HSE06+D3(BJ) run on alpha-Sb2Te3, [1-100] axis strained uniaxially by +0.8% (remark: doubtful: the gap is so narrow that the bands may be crossed or inverted) finished: theoretical energy gap = 0.1 eV [experiment: unstrained Sb2Te3 (tetradymite, R-3m): band gap 0.3 eV (298 K)]
SevenNet-0 (machine-learned potential) run on MgCdZn4Te6 (P3m1) (remark: without LO-TO splitting) finished: ω_max(Γ) = 265 1/cm
rVV10 run on TiWS3Se (P3m1) finished: elastic modulus C33 = 55.44 GPa, elastic modulus C44 = 8.53 GPa, Poisson's ratio (Hill) = 0.280
LDA run on HfRhPdZn (I-4m2) finished: formation energy per atom = -0.8 eV atom⁻¹
GGA-PBEsol run on Mg2Sc2Ni (I4/mmm), -1% biaxial strain in the (001) plane (remark: without LO-TO splitting) finished: ω_max(Γ) = 273 1/cm
PET-OMAD-S (machine-learned potential) run on Cd2ZnSeTe2 (C222) finished: formation energy per atom = -0.4 eV atom⁻¹
r²SCAN run on Sc6Al2CN (Fm-3m), [111] axis strained uniaxially by -1.2% finished: average volume per atom = 18 Å3/atom
GGA-PBEsol run on TiNb2Mo3 (Cmm2), biaxial ε_∥ = +3.6%, (100) plane finished: average volume per atom = 17 Å3/atom
r²SCAN run on RuPtAl2 (P4/mmm) finished: average volume per atom = 14 Å3/atom
GGA-PBEsol run on Ba3Lu4O9 (R3), [1-100] axis strained uniaxially by +1.5% finished: wavenumber of the lowest-lying optical phonon at the Brillouin zone centre (negative if imaginary) = 32.83 1/cm, orientationally averaged electronic relative permittivity ε_r,∞ = 4.395, static refractive index n(0) averaged over directions = 2.096
r²SCAN-L run on Zr2NbAu (P4/mmm) finished: theoretical energy gap = 0.0 eV
r²SCAN+D3(BJ) run on LuZnAsO (R-3m) finished: average volume per atom = 16 Å3/atom
GGA-PBEsol run on Cs2LiIrO6 (Fm-3m) finished: elastic modulus C11 = 43.82 GPa, elastic modulus C12 = 45.37 GPa, elastic modulus C44 = 35.24 GPa
r²SCAN run on YCuP2 (I-4m2) finished: formation energy per atom = -0.9 eV atom⁻¹
GW (G₀W₀@r²SCAN) run on KBeP (P-6m2) finished: theoretical minimum direct energy gap = 2.422 eV
GGA-PBEsol run on RbIF2 (P6_3/mmc) finished: elastic modulus C44 = -2.06 GPa
r²SCAN run on VMo2 (I4/mmm) finished: lattice constant a = 3.092 Å, c-axis lattice parameter = 9.269 Å, ρ_calc = 9.101 g/cm3, average nearest-neighbor distance = 2.672 Å
GGA-PBEsol run on Ti2Se3 (R-3c), biaxial ε_∥ = -0.5%, (0001) plane finished: wavenumber of the lowest-lying optical phonon at the Brillouin zone centre (negative if imaginary) = 85.73 1/cm
OFR2 run on Ta2VGeSi5 (C2) finished: density of states N(E) averaged over approximately E_F ± 0.2 eV = 0.405 states/eV per atom
GGA-PBEsol run on Mo3Ru (P4/mmm) finished: average volume per atom = 15 Å3/atom
SCAN run on Ge2Si2C (R3m), biaxial ε_∥ = +1.2%, (0001) plane finished: theoretical energy gap = 0.0 eV
SevenNet-0+D3(BJ) (machine-learned potential) run on Ba2AsTaO6 (Fm-3m) finished: average volume per atom = 14 Å3/atom
SevenNet-l3i5 (machine-learned potential) run on SrPd7 (Fm-3m) finished: average volume per atom = 17 Å3/atom
GGA-PBEsol run on L12 VPd3 finished: net spin moment = 0.3 Bohr magnetons per atom